{"compound": "SiO2 on polar 4H-SiC surfaces", "system": "C atom (bonded to 1 C at 1.56 Å and 3 Si at 1.91 to 1.94 Å; 1.7 Å from the defect's centre; 6.3 Å into the 4H-SiC from the interface at the Si face (0001) of 4H-SiC) at a Si vacancy (charge +1; spin moment 1 μB; 5.8 Å into the 4H-SiC from the interface at the Si face (0001) of 4H-SiC) in a stack", "method": "HSE06", "remark": "one small model of the interface; atoms move off their sites", "carbon partial atomic charge (IAO scheme, ground state) [e]": -0.76}